Simulation summary

low-density amorphous InGaZnO$_4$ (5.53 g/cm³), O atom (bonded to 1 In and 2 Ga; to 2 In and 2 Ga without the defect; 3.94 Å from the defect) at an O vacancy holding one H (charge -1; as H on metal; the missing O was bonded to 2 In, 1 Ga and 1 Zn; nearest metals Zn at 1.9 Å, Ga at 2.0 Å, In at 2.6 Å, In at 2.8 Å and Ga at 3.2 Å) by r2SCAN meta-GGA (remark: such values missed their lab check; a learned potential made the glass; metals trap two of the electrons, and in HSE06 such forms are almost never as stable as charge +1) => NQCC C_Q for ¹⁷O -2.90 MHz, η$_Q$ 0.82